Calculated properties

monoclinic La2Si2O7(001)/tetragonal TiAl(001) stack by r²SCAN+rVV10 (remark: this method missed its lab check) -> film's through-thickness static dielectric constant κ 10.7
zircon-type HfSiO4(101)/bcc Mo(110) stack by r²SCAN+rVV10 (remark: this method missed its lab check) -> film's through-thickness static dielectric constant κ 11.6
Pmc21 AlGaN2(100) on P42/mnm MoO2(101) by r²SCAN+rVV10 (remark: this method missed its lab check) -> film's through-thickness static dielectric constant κ 8.74
trigonal Ca(OH)2(0001)/fcc Pt(111) stack, which rearranged by r²SCAN+rVV10 (remark: this method missed its lab check) -> film's through-thickness static dielectric constant κ 4.30
epitaxial SrF2/Si(111) stack by r²SCAN+rVV10 (remark: not checked against measurements) -> film's through-thickness static dielectric constant κ 6.89
trigonal Si3N4(10-10)/cubic FeCo(110) stack by r²SCAN+rVV10 (remark: this method missed its lab check) -> film's through-thickness static dielectric constant κ 7.84
Fm-3m SrF2(111) on P-6m2 WN(10-10) by r²SCAN+rVV10 (remark: this method missed its lab check) -> film's through-thickness static dielectric constant κ 6.41
ferroelectric orthorhombic HfO2(210)/hexagonal WN(0001) stack by r²SCAN+rVV10 (remark: this method missed its lab check) -> film's through-thickness static dielectric constant κ 19.3
hexagonal BN(0001)/fcc Au(111) stack by r²SCAN+rVV10 (remark: this method missed its lab check) -> film's through-thickness static dielectric constant κ 3.26
hexagonal Si3N4(0001)/fcc Pd(111) stack by r²SCAN+rVV10 (remark: this method missed its lab check) -> film's through-thickness static dielectric constant κ 7.78
rhombohedral YOF(0001)/cubic CoSi2(111) stack by r²SCAN+rVV10 (remark: this method missed its lab check) -> film's through-thickness static dielectric constant κ 11.3
P4/nmm LaOCl(001) on Fm-3m VN(100) by r²SCAN+rVV10 (remark: this method missed its lab check) -> film's through-thickness static dielectric constant κ 10.5